DFT results

According to rev-vdW-DF2, Sn<sub>2</sub>Pt<sub>3</sub>S<sub>5</sub>Se<sub>5</sub> (No. 156) has a density of states within about 0.4 eV of the Fermi level of 0.191 states/eV per atom.
According to HSE06, Ni<sub>2</sub>AgS<sub>4</sub> (No. 10) (P = 3 GPa) has a density of states within about 0.4 eV of the Fermi level of 0.107 states/eV per atom.
At the vdW-DF2 level, Pd<sub>2</sub>Au<sub>8</sub>InSn (No. 2) ((001)-plane biaxial strain: -2.25%) shows a density of states within about 0.4 eV of the Fermi level of 0.324 states/eV per atom.
At the HSE06 level, FeBiO<sub>4</sub> (No. 88) (P = 1.5 GPa) (remark: doubtful: the run may have ended in a false, metastable or unconverged electronic or spin state) shows a density of states within about 0.4 eV of the Fermi level of 0.093 states/eV per atom, a spin polarisation near the Fermi level of -44.07 % and a largest spin moment on one atom of 3.089 μB.